DFT results

- CHf4N (I-4m2, tetragonal): PBEsol energy of formation -1.0 eV/atom
- Al2As2InP (P3m1, trigonal): r2SCAN energy of formation -0.6 eV/atom
- Pb2SSe (P3m1, trigonal): PBEsol energy of formation -0.5 eV/atom
- S2Se2SnZr (Cmm2, orthorhombic), 4/4 SL: PBEsol energy of formation -0.8 eV/atom
- InAlGaN3 (indium aluminum gallium nitride) (Pmm2, orthorhombic), 2/2 SL: PET-MAD-S 1.6 (machine-learned potential) energy of formation -0.8 eV/atom
- CCr2NNbRu (Pm, monoclinic), 2/2 SL: PBE (remark: doubtful: a missing or small moment may come from starting with too little spin, or none) energy of formation -0.1 eV/atom
- Mg2ZnCdHg2Te6 (Pmn21), 2 + 2 superlattice: PET-OMAD-S (machine-learned potential) energy of formation -0.4 eV/atom
- Mg2ZnCdTe4 (P-4m2), 1 + 1 superlattice: PET-MAD-S 1.6+D3(BJ) (machine-learned potential) energy of formation -0.8 eV/atom
- CdCu2K2MnS4 (P-4m2, tetragonal), 1/1 SL: MACE-MPA-0 (machine-learned potential) energy of formation -0.7 eV/atom
- zinc-blende aluminum antimonide: PBE energy of formation -0.2 eV/atom; vs experimental value: formation enthalpy -50.4 kJ/mol (298 K)
- CoGe2NiSi2 (P4mm, tetragonal), 1/1 SL: AM05 (remark: doubtful: it includes the strain energy of another functional's geometry) energy of formation -0.3 eV/atom
- TaNbC2 (tantalum niobium carbide) (Pmm2, orthorhombic): PBE (remark: doubtful: it includes the strain energy of another functional's geometry) energy of formation -0.2 eV/atom
- Nb2Ta2S3Te3Se2 (P3m1): rVV10 energy of formation -0.7 eV/atom
- PbHgSe2 (lead mercury selenide) (P3m1, trigonal): PBEsol energy of formation -0.2 eV/atom
- Co-Ni-Ta compound CoNiTa4 (P4/nmm, tetragonal), 2/2 SL: SevenNet-0 (machine-learned potential) energy of formation 0.1 eV/atom
- CoGeLa2MnSi (Pm, monoclinic), 2/2 SL: BLYP (remark: doubtful: it includes the strain energy of another functional's geometry) energy of formation -0.4 eV/atom
- AlP4Sb3 (Pmm2, orthorhombic): TPSS (remark: doubtful: it includes the strain energy of another functional's geometry) energy of formation 0.0 eV/atom
- STeZn2 (P-4m2, tetragonal): LAK (remark: doubtful: it includes the strain energy of another functional's geometry) energy of formation -0.8 eV/atom
- Ga2AlInSb4 (gallium aluminum indium antimonide) (Pmm2, orthorhombic), 2/2 SL: SevenNet-0 (machine-learned potential) energy of formation -0.1 eV/atom
- Al3AsPSb (P3m1, trigonal): PET-OMAD-S (machine-learned potential) energy of formation -0.3 eV/atom
- S3Sn2Te (C2, monoclinic): r2SCAN energy of formation -0.3 eV/atom
- Cd3S2Te2Zn (Pm, monoclinic): PET-MAD-S 1.6 (machine-learned potential) energy of formation -0.6 eV/atom
- Ni2SnBi (P-6m2), 1 + 1 superlattice: r2SCAN energy of formation -0.1 eV/atom
- Co2Fe2Ni2PdPt (Pmmm, orthorhombic), 2/2 SL: PET-OMat-S (machine-learned potential) energy of formation -0.1 eV/atom
- MgSnO3 (magnesium metastannate) (Cm, monoclinic): PBEsol energy of formation -2.1 eV/atom
- CoRh (P4/mmm), 1 + 1 superlattice: PBE energy of formation 0.1 eV/atom
- K2SeBr6 (Fm-3m): PBE energy of formation -1.0 eV/atom
- HfSn3Se8 (hafnium tin selenide) (R-3m, rhombohedral): r2SCAN energy of formation -0.7 eV/atom
- SeTeTi, ultrathin sheet: PBE+D3(BJ) energy of formation -0.8 eV/atom
- fluorite-type strontium chloride: LDA (remark: doubtful: it includes the strain energy of another functional's geometry) energy of formation -2.7 eV/atom; vs experimental value: formation enthalpy -828.4 kJ/mol (298 K)
- In2SeTe, ultrathin sheet: r2SCAN (remark: doubtful: it includes the strain energy of another functional's geometry) energy of formation -0.5 eV/atom
- PtNiSi2 (platinum nickel silicide) (Pmc21, orthorhombic): PBEsol (remark: doubtful: it includes the strain energy of another functional's geometry) energy of formation -0.7 eV/atom